DFT results

Ga2Se2S (space group Cm, No. 8) by PBE0+SOC → calculated band gap 2.40 eV
Y3AuZn2 (space group P-3m1) by HSE12s → calculated band gap 0.00 eV